Computed values

Within r2SCAN, CuSeY2 (space group Cmcm, No. 63) is found to have a reflectance at 450 nm of 26 %, a reflectance at 550 nm of 43 %, a reflectance at 633 nm of 54 % and a reflectance at 650 nm of 56 %.
Within r2SCAN, Co6FeTi (space group P4/mmm, No. 123) is found to have a reflectance at 450 nm of 59 %, a reflectance at 550 nm of 64 %, a reflectance at 633 nm of 63 % and a reflectance at 650 nm of 63 %.
Mg3Sc (space group Fm-3m, No. 225) was studied in r2SCAN, where its reflectance at 450 nm equals 57 %, its reflectance at 550 nm equals 57 %, its reflectance at 633 nm equals 66 % and its reflectance at 650 nm equals 65 %.
Within r2SCAN, CuRh4Sn3Sr2 (space group P-4m2, No. 115) is found to have a reflectance at 450 nm of 51 %, a reflectance at 550 nm of 53 %, a reflectance at 633 nm of 55 % and a reflectance at 650 nm of 55 %.
Sc2InSn2 (space group P4/mbm) was studied in r2SCAN, where its reflectance at 450 nm equals 55 %, its reflectance at 550 nm equals 59 %, its reflectance at 633 nm equals 55 % and its reflectance at 650 nm equals 55 %.
Within r2SCAN, BaInMg (space group Pnma, No. 62) is found to have a reflectance at 450 nm of 53 %, a reflectance at 550 nm of 49 %, a reflectance at 633 nm of 54 % and a reflectance at 650 nm of 55 %.
La3NTeSe (space group P21/m) was studied in r2SCAN+rVV10, where its reflectance at 450 nm equals 21 %, its reflectance at 550 nm equals 18 %, its reflectance at 633 nm equals 15 % and its reflectance at 650 nm equals 15 %.
Al3AuLa2Pt4 (space group P-4m2, No. 115) was studied in r2SCAN, where its reflectance at 450 nm equals 40 %, its reflectance at 550 nm equals 49 %, its reflectance at 633 nm equals 57 % and its reflectance at 650 nm equals 58 %.